Calculations on Cr1 Hf1 N4 Zr2 (#119) with r2SCAN meta-GGA yield a DOS within ~0.4 eV of E_F of 0.320 states/eV per atom, a spin polarization around the Fermi energy of 27.84 % and a largest single-site spin moment (m_max) of 2.913 μB.

With PBEsol+SOC, we obtain for Ni1 Ru2 Sc3 (#123) a DOS within ~0.4 eV of E_F of 0.592 states/eV per atom.

With DFT-LDA, we obtain for Cl(Se) (site 3 of 3) in Ga1 In6 Se3 Te4 (#8) (1 of 9 replaced) a DOS within ~0.4 eV of E_F of 0.431 states/eV per atom.

Calculations on V(Cr)^× in Al1 Cr1 (#74) (36-atom supercell) with v2-sregTM (remark: doubtful) yield a DOS within ~0.4 eV of E_F of 0.609 states/eV per atom, a spin polarization around the Fermi energy of -6.13 %, a total spin magnetic moment of the cell of 1.012 μB and a largest single-site spin moment (m_max) of 1.823 μB.